{"formula": "CH2ICO + O → CHICO + OH reaction with all species adsorbed on Ru(0001)", "xc": "harmonic transition-state theory on r²SCAN+rVV10//rev-vdW-DF2", "remark": "the same calculation in rev-vdW-DF2 missed its lab check on barriers; the barrier may be too low, as DFT didn't follow the whole path; a reactant or product has no intact minimum", "log10 of the backward rate constant in s⁻¹ (300 °C, per site at unit coverages)": -3.9}
{"formula": "reaction Cu(P(CH3)3)(acac)* + H* → Cu(P(CH3)3)* + Hacac* on Al-terminated θ-CuAl2(001)", "case": "Hacac: acetylacetone (enol), acac: acetylacetonate", "xc": "harmonic transition-state theory on optB88-vdW//rev-vdW-DF2", "remark": "the same calculation in rev-vdW-DF2 missed its lab check on barriers; the barrier may be far too high, as the path may not begin at the reactant's lowest pose; probably too high; only an estimate, as no saddle converged", "log10 of the backward rate constant in s⁻¹ (300 °C, per site at unit coverages)": 3.1}
{"formula": "the reaction SiH2I2* → SiH2I* + I* on Si-terminated C49-TiSi2(021) (axes a < c < b)", "xc": "harmonic transition-state theory on RPBE//rev-vdW-DF2", "remark": "it probably has a faster way to split; the saddle is mainly another motion than the bond's breaking; further bonds break past the saddle", "log10 of the backward rate constant in s⁻¹ (300 °C, per site at unit coverages)": 0.2, "log10 of the reaction probability per collision from the gas (300 °C)": -9.3}
{"formula": "CCC(ads) → C2(ads) + C(ads) on mixed-terminated (Co/Si) CoSi(100)", "xc": "harmonic transition-state theory on optB88-vdW//rev-vdW-DF2", "remark": "the same calculation in rev-vdW-DF2 missed its lab check on barriers; the surface itself rearranges", "log10 of the backward rate constant in s⁻¹ (300 °C, per site at unit coverages)": 7.5}